Computed values

Compound  Space group  Case  Functional  Remark  Result
Ni₃Co₂Fe₅  P2/m  uniaxially strained by +2% along [010]  PET-OMat-S (machine-learned potential)  -  energy relative to the unstrained cell 1.385 meV/atom; uniaxial stress, positive in tension 1.694 GPa
Ag₃NaI₄  P4̄3m  -0.75% biaxial strain parallel to (001)  PET-MAD-S 1.6 (machine-learned potential)  -  energy relative to the unstrained cell 0.076 meV/atom; mean in-plane stress, positive in tension -0.054 GPa
TaZr₂HfO₈  P4̄m2  -1% biaxial strain parallel to (100)  DFT (PBEsol)  -  energy relative to the unstrained cell 2.533 meV/atom; mean in-plane stress, positive in tension -3.384 GPa
ordered Sn₀.₁₂₅Si₀.₈₇₅  P3m1  uniaxially strained by +1.2% along [0001]  MACE-MPA-0 (machine-learned potential)  -  energy relative to the unstrained cell 1.502 meV/atom; uniaxial stress, positive in tension 1.794 GPa
Zr3CN2  C2/m  +3% uniaxial strain along [100]  SevenNet-l3i5 (machine-learned potential)  -  energy relative to the unstrained cell 10.22 meV/atom; uniaxial stress, positive in tension 8.513 GPa
ordered Hg₀.₅Zn₀.₅Se₀.₂₅S₀.₂₅Te₀.₅  P3m1  uniaxial ε_[0001] = +3%, ε_⊥ = 0  CHGNet 0.3.0 (machine-learned potential)  -  energy relative to the unstrained cell 4.528 meV/atom; uniaxial stress, positive in tension 1.592 GPa
PbZr₂SiO₈  I4̄m2  uniaxially strained by +1.6% along [001]  PET-MAD-S 1.6 (machine-learned potential)  -  energy relative to the unstrained cell 3.246 meV/atom; uniaxial stress, positive in tension 5.193 GPa
CuAl  P6̄m2  +0.8% biaxial strain parallel to (0001)  SevenNet-l3i5 (machine-learned potential)  -  energy relative to the unstrained cell 0.811 meV/atom; mean in-plane stress, positive in tension 1.174 GPa
ordered Hf₀.₂₅Ti₀.₇₅O₂  C222  +4.5% biaxial strain parallel to (010)  GFN1-xTB (tight binding)  -  energy relative to the unstrained cell 24.64 meV/atom; mean in-plane stress, positive in tension 7.919 GPa
Ga3NPAs  Cm  +2% biaxial strain in the (001) plane  PET-MAD-S 1.6 (machine-learned potential)  -  energy relative to the unstrained cell 7.495 meV/atom; mean in-plane stress, positive in tension 3.340 GPa
ordered Ge₀.₅Si₀.₅O₂  Cmmm  +0.8% biaxial strain parallel to (001)  DFT (PBE)  -  energy relative to the unstrained cell 1.221 meV/atom; mean in-plane stress, positive in tension 2.967 GPa
cubic perovskite AlLaO₃  -  uniaxial ε_[111] = +3%, ε_⊥ = 0  DFT (LDA)  -  energy relative to the unstrained cell 12.20 meV/atom; uniaxial stress, positive in tension 12.18 GPa
Al₂Ga₄P₃As₃  P3m1  uniaxially strained by +0.5% along [112̄0]  GFN1-xTB (tight binding)  -  energy relative to the unstrained cell 0.141 meV/atom; uniaxial stress, positive in tension 0.425 GPa
4H-SiC  P63mc  +0.5% biaxial strain in the (0001) plane  PET-OMat-S (machine-learned potential)  -  energy relative to the unstrained cell 0.938 meV/atom; mean in-plane stress, positive in tension 2.835 GPa
Sn₂WZrSe₄S₄  C2/m  +0.75% biaxial strain parallel to (100)  revPBE  -  energy relative to the unstrained cell 0.434 meV/atom; mean in-plane stress, positive in tension 0.397 GPa
cubic SnRb₂I₆  -  +1.2% biaxial strain parallel to (001)  PET-MAD-S 1.6 (machine-learned potential)  -  energy relative to the unstrained cell 0.278 meV/atom; mean in-plane stress, positive in tension 0.092 GPa
Sn3GeSi2N8  Pm  +0.75% uniaxial strain along [010]  DFT (PBE)  -  energy relative to the unstrained cell 0.652 meV/atom; uniaxial stress, positive in tension 2.143 GPa
MgHgZnTe3  P3m1  -1.5% biaxial strain in the (0001) plane  DFT (LDA)  -  energy relative to the unstrained cell 3.703 meV/atom; mean in-plane stress, positive in tension -1.239 GPa
TaWS4  P-3m1  +2.4% biaxial strain in the (0001) plane  PBE+D3(BJ)  -  energy relative to the unstrained cell 17.37 meV/atom; mean in-plane stress, positive in tension 6.249 GPa
Sr2ZrTiO6  Fm-3m  -1% uniaxial strain along [001]  DFT (PBE)  -  energy relative to the unstrained cell 1.252 meV/atom; uniaxial stress, positive in tension -2.888 GPa
AgCo  P6̄m2  -3% biaxial strain in (112̄0), no Poisson relaxation  DFT (PBEsol)  doubtful  energy relative to the unstrained cell 30.05 meV/atom
ordered In₀.₄Ga₀.₆N  R3m  -3.6% biaxial strain in (0001), no Poisson relaxation  GFN1-xTB (tight binding)  -  energy relative to the unstrained cell 26.40 meV/atom; mean in-plane stress, positive in tension -8.874 GPa
ordered W₀.₇₅Mo₀.₂₅S₂  P6̄m2  -4.5% biaxial strain parallel to (0001)  CHGNet 0.3.0+D3(BJ) (machine-learned potential)  -  energy relative to the unstrained cell 51.67 meV/atom; mean in-plane stress, positive in tension -10.21 GPa
tetragonal WMgSr₂O₆  -  -1% biaxial strain parallel to (001)  PET-OMat-S (machine-learned potential)  -  energy relative to the unstrained cell 1.773 meV/atom; mean in-plane stress, positive in tension -2.235 GPa
InCuAgIr  Pmmm  -0.75% biaxial strain parallel to (001)  PET-MAD-S 1.6 (machine-learned potential)  -  energy relative to the unstrained cell 1.312 meV/atom; mean in-plane stress, positive in tension -1.851 GPa
Zn6S2Se3Te  P3m1  +3% shear strain between [0001] and [1-100]  MACE-MPA-0 (machine-learned potential)  -  energy relative to the unstrained cell 1.306 meV/atom; shear stress 0.594 GPa
Sn2SeTe  Amm2  -1.5% biaxial strain in the (001) plane  PBE+rVV10L  -  energy relative to the unstrained cell 5.111 meV/atom; mean in-plane stress, positive in tension -1.921 GPa
CuIn5O8  F-43m  +1% uniaxial strain along [001]  MACE-MPA-0 (machine-learned potential)  -  energy relative to the unstrained cell 0.386 meV/atom; uniaxial stress, positive in tension 0.896 GPa
NiAs-type SnPt  P6₃/mmc  uniaxial ε_[112̄0] = +2%, ε_⊥ = 0  WC  doubtful: it includes the strain energy of another functional's geometry  energy relative to the unstrained cell 15.57 meV/atom
WMoO6  Fm-3m  +3% biaxial strain in the (001) plane, other dimensions held  PET-OMat-S (machine-learned potential)  -  energy relative to the unstrained cell 41.76 meV/atom; mean in-plane stress, positive in tension 14.41 GPa
Cd4Te3Se  P-43m  +1% biaxial strain in the (111) plane, other dimensions held  bond-order (force field)  -  energy relative to the unstrained cell 1.875 meV/atom; mean in-plane stress, positive in tension 0.908 GPa
ScNbNi2  Pm  -1.5% uniaxial strain along [001]  MACE-MPA-0 (machine-learned potential)  -  energy relative to the unstrained cell 0.633 meV/atom; uniaxial stress, positive in tension -0.874 GPa